Calculated properties

Formula, Space group, Case, Theory, Volume per atom [Å³ per atom]
trigonal MoHf₅C₄, P3̄m1, at p = 2 GPa, PET-OMat-S (machine-learned potential), 15
orthorhombic Sn₂Pd₃Ni₃, Pmm2, -, PBEsol, 14